Calculations on the InGaPAs (010) surface (Pm) (10.2 Å thick film) with HSE06@PBE yield a theoretical energy band gap of 1.57 eV.
With HSE06@PBE, we obtain for MgPbO2 (P4mm) a theoretical energy band gap of 2.66 eV.